DFT results

We ran r2SCAN meta-GGA on IrNi₂Sc₈ [C2/m] and found that its free-carrier plasma energy without interband screening is 1.83 eV, its minimum unscreened plasma energy over polarizations is 1.34 eV, its lowest bulk plasmon energy is 13.19 eV, its solar absorptance of an opaque sample is 49 %, its daylight transmittance of a 10 nm film is 28 % and its hyperbolic bandwidth is 0.00 eV.
When AgLaSc [P4/nmm] is calculated with r2SCAN meta-GGA, the hyperbolic bandwidth is 0.00 eV and the interband ε2 averaged over 800–2500 nm is 28.